formula; space group; system; theory; remark; result
hydroxylated α-cristobalite SiO₂(101) (single silanols, 4.9 OH/nm²); -; "N atom (in C6H17N3Zr; bonded to 2 C and Zr; one of 2 alike) of the adsorbed product of the step O-Zr(NMe2)3* + O → O-Zr(NMe2)2(NMeCH2)* + OH (earlier: Zr(NMe2)4 binds at O-H and loses NMe2 as HNMe2), θ = 0.61 nm⁻²"; r2SCAN ΔSCF on r2SCAN+rVV10 geometries; "its lab check passed, but had no case like this; the product may have lower forms"; N 1s core-level binding energy (CLBE, from the surface's pre-adsorption vacuum level, aligned to one measured peak) 402.70 eV
Mo₂N (molybdenum nitride); I4₁/amd, tetragonal; lithium on the molybdenum site; PBEsol on r2SCAN geometries; "not checked against measurements; the host's order may not be its lowest; the perfect host can distort, which makes this less sure; may not be converged with the cell's size"; heat of solution of lithium (references: bulk Li and bulk Mo) -0.89 eV
β-Si3N4; P63/m; C on Si's site next to a vacancy of N, on the N site with 3 Si neighbours at a mean 1.73 Å, net spin 1 μB at charge 0 and 0 μB at charge -1, in a metastable form at charge -1; HSE; such values missed their lab check; luminescence band width at 0 K for capture of a hole by the defect with charge -1 0.70 eV
MgO (magnesium oxide); -; nitrogen–nitrogen complex (N_O–N_O), global-minimum configuration found for each charge state; HSE; "the supercell may bias an open shell's anisotropy; not checked against measurements"; "lowest of the three principal elastic dipole components, charge +2, Fermi level pinned to the VBM (positive = lattice dilation) 6.5 eV; middle of the three eigenvalues of the elastic dipole P, charge state q = +2, Fermi level pinned at the VBM, P > 0 for expansion 12.1 eV; elastic dipole tensor, max. principal value (q = +2, E_F at VBM, > 0 for expansion) 26.7 eV"
wurtzite AlN co-doped with Mg (37.5% of cation sites) and Mo (12.5% of cation sites); -; 0 GPa, Al₂₄Mg₁₈Mo₆N₄₈ quasirandom supercell, single configuration; HSE06 on r2SCAN+rVV10 geometries; "this method missed its lab check; an electronic state is unsure; a structure has almost no gap, so the k-mesh may be too coarse"; calculated VBM–CBM gap (counting any defect levels) 0.40 eV
β-Ga2O3; C2/m; C on O's site next to Fe on Ga's site, in its lowest form at each charge; DD-r2SCAN; "the supercell may bias an open shell's anisotropy; not checked against measurements"; "change in formation energy per unit tensile biaxial strain in the (001) plane for charge state +1 with the Fermi level at the valence band maximum -266 meV/%; slope of defect formation energy vs. tensile strain, uniaxial stress along [100], charge +1, Fermi level at the valence band edge -115 meV/%"
MoC (molybdenum carbide); P6̄m2, hexagonal; palladium diffusion by exchange with a vacancy, substitutional on the Mo site, paired with V_Mo; PBEsol on r2SCAN geometries; the same calculation in r2SCAN missed its lab check; activation energy of diffusion at a fixed vacancy concentration 2.67 eV
HfZrO₄ (hafnium zirconium oxide); Pc, monoclinic; strontium–vacancy complex (Sr_Hf–v_O), ferroelectric orthorhombic phase with alternating (001) planes of Hf and Zr, q = -2, at the O site neighboring 2 Hf at 2.04–2.13 Å and 1 Zr at 2.17 Å; r²SCAN; the vacancy's electrons may be shared out unevenly; "QTAIM charge of a single O atom 2.4 Å away from the defect centre -1.32 e; QTAIM charge of a single O atom 2.6 Å away from the defect centre -1.33 e; average Bader charge of 2 O atoms 2.7 Å from the defect center -1.33 e; QTAIM charge of a single Hf atom 2.8 Å away from the defect centre 2.21 e; QTAIM charge of a single Zr atom 2.8 Å away from the defect centre 2.08 e; QTAIM charge of a single O atom 2.9 Å away from the defect centre -1.33 e"
amorphous In-Zn mixed oxide with a molar In-to-Zn ratio of 2:1; -; "O atom (bonded to 2 In and 2 Zn; 2.90 Å from the defect) at an O vacancy (charge 0; the missing O was bonded to 2 In and 1 Zn; nearest metals In at 1.5 Å, In at 1.9 Å, Zn at 2.1 Å, Zn at 3.6 Å and In at 3.6 Å)"; r²SCAN; "not checked against measurements; a learned potential made the glass; includes a lasting rearrangement of the glass; with the core hole its sign may differ"; "O 1s binding energy shift in the initial-state approximation, relative to the O mean in the pristine film -0.07 eV; O 1s binding energy shift without final-state effects, relative to the same atom in the absence of the defect 0.12 eV"
rhombohedral Sb₂Te₃; R3̄m, rhombohedral; interstitial manganese; r2SCAN+rVV10; -; Bader charge of the Mn atom in charge state +2 0.98 e
bulk AlN (P63mc) in which antimony occupies 2.78% of the nitrogen positions (impurity density 1.3×10²¹ cm⁻³); -; periodic charge-neutral doping, pristine r2SCAN lattice constants, SOC not included; LAK on r2SCAN geometries; not checked against measurements; "energy shift upon doping of the lowest component of the split valence band maximum -0.163 eV; weight of the lowest split VBM level in the spectral function 85 %; shift caused by doping in the second lowest of the levels split from the top of the valence band 1.497 eV; VBM spectral weight (second split component from the bottom) 9 %"
otherwise clean InAs(110); -; "reaction AsH2C(CH3)3(g) + Cl* → AsHC(CH3)3* + HCl(g) (exchange with a surface group; the molecule's H atom bonds to the surface group's Cl atom, and the rest of the molecule stays on the surface) at a surface In atom, a neighbouring As bears H, 1.57 nm² cell"; rev-vdW-DF2//r2SCAN+rVV10; "not checked against measurements; a lower path may exist; no saddle was found; the barrier may be largely the molecule's release from another site"; activation energy from the adsorbed state 1.54 eV